r²SCAN run on YNiIn4 (Cmcm) finished: number of 5p electrons per indium atom in filled states = 2.1, barycentre of the filled part of the In 5p band referenced to the Fermi energy = -3.49 eV
r²SCAN shifted to the HSE06 gap run on Eu2GeS4 (P21/m) finished: computed optical absorption onset relative to E_g = 0.07 eV, lowest photon energy with direct absorption coefficient α_dir ≥ 10 μm⁻¹ = 2.39 eV, direct contribution to the absorption coefficient at 589 nm = 3.9 per μm, theoretical maximum power conversion efficiency of a 0.5 μm thick solar cell from direct absorption = 22.1 %
r²SCAN run on CeThTiN4 (Cmcm) finished: closest Ti–N contact distance = 1.96 Å, closest Ce–N contact distance = 2.15 Å, closest Th–N contact distance = 2.32 Å
r²SCAN+rVV10 run on Cs3In2PuBr9 (C2/m) finished: formation energy = -1.6 eV atom⁻¹
r²SCAN shifted to the HSE06 gap run on Eu2B5O9Cl (Pnn2) finished: lowest photon energy with direct absorption coefficient α_dir ≥ 1 μm⁻¹ = 3.92 eV, computed optical absorption onset relative to E_g = 0.57 eV, lowest photon energy with direct absorption coefficient α_dir ≥ 10 μm⁻¹ = 4.14 eV, direct contribution to the absorption coefficient at 589 nm = 0.00 per μm, theoretical maximum power conversion efficiency of a 0.5 μm thick solar cell from direct absorption = 0.3 %
r²SCAN run on NaCa2LaO4 (P2/m) finished: formation energy = -3.0 eV atom⁻¹
HSE run on TlTaO4 (P2/c) finished: computed band gap = 3.7 eV
r²SCAN run on Hf3Mn2Al6 (Pmmn) finished: formation energy = -0.4 eV atom⁻¹
r²SCAN+U run on CrF3 (R-3c) finished: bulk/shear modulus ratio = 0.94, speed of sound (longitudinal) = 5.22 km s⁻¹, transverse speed of sound = 3.46 km s⁻¹, mean sound speed = 3.79 km s⁻¹, Debye temperature = 498 K, minimum lattice thermal conductivity = 1.3 W/(m·K)
r²SCAN run on Sc3Nb2C4 (C2/m) finished: closest Nb–C contact distance = 2.10 Å, closest Sc–C contact distance = 2.26 Å
r²SCAN run on Ba2Zn2Ga (C2/m) finished: elastic constant C46 = 0.2 GPa
r²SCAN run on La2AuIn8 (P4/mmm) finished: plasma frequency = 4.38 eV, Fermi velocity v_F (rms) = 6.73 ×10⁵ m/s, ρ_0 × λ = 18.6 ×10⁻¹⁶ Ω m², ω_p,min = 3.36 eV, ħω_p (max) = 4.81 eV, ρ_0λ along the best axis = 16.0 ×10⁻¹⁶ Ω m²
r²SCAN run on Bi3InTa4O16 (P1) finished: formation energy = -2.4 eV atom⁻¹
r²SCAN run on Er2Ni3B6 (Cmmm) (remark: metallic, and in good metals electrons carry most of the heat) finished: bulk/shear modulus ratio = 1.34, speed of sound (longitudinal) = 6.90 km s⁻¹, transverse speed of sound = 4.21 km s⁻¹, mean sound speed = 4.65 km s⁻¹, Debye temperature = 638 K, minimum lattice thermal conductivity = 1.8 W/(m·K)
r²SCAN run on Mg2Ag3Al (Cmmm) finished: ε_2^inter(0.5 eV) = 49, ε_2^inter(0.75 eV) = 19, ε_2^inter(1 eV) = 11, ε_2^inter(1.25 eV) = 11, ε_2^inter(1.5 eV) = 14, ε_2^inter(2 eV) = 26
r²SCAN run on ScAgZn4 (F-43m) finished: V/N = 16 Å^3/atom
r²SCAN run on BaSi(PO4)2 (R-3m) finished: splitting of the top two valence bands = 0.00 eV
r²SCAN run on CoZn6 (Fm-3m) finished: modulus of rigidity = 41.3 GPa, Young's modulus (Y) = 109 GPa, Poisson's ratio σ = 0.32, ρ = 7.55 g/cm3, bulk modulus B = 104 GPa, universal anisotropy index A^U = 2.3
r²SCAN run on Sr2Pd3Al9 (C2/c) finished: closest Pd–Al contact distance = 2.63 Å, closest Sr–Al contact distance = 3.12 Å
r²SCAN run on NiAs-type BaO finished: m_h (∥ ab) = 1.8 m_0, hole eff. mass (c direction) = 0.74 m_0
r²SCAN+rVV10 run on BaLaAuSe2S (Cmcm) finished: hole effective mass along [100] = 0.36 m_0, hole effective mass along the b axis = 0.96 m_0, hole eff. mass (c direction) = 1.5 m_0
r²SCAN shifted to the HSE06 gap run on Hf2CoIrSb2 (Pm) finished: computed optical absorption onset relative to E_g = 0.72 eV, lowest photon energy with direct absorption coefficient α_dir ≥ 10 μm⁻¹ = 2.31 eV, direct contribution to the absorption coefficient at 589 nm = 1.6 per μm, theoretical maximum power conversion efficiency of a 0.5 μm thick solar cell from direct absorption = 14.8 %
HSE run on CsCeF5 (Immm) finished: computed band gap = 5.2 eV
r²SCAN + SOC run on C4N4Te (P212121) finished: SOC-induced valence-band spin splitting = 2 meV, CB spin splitting = 0.00 meV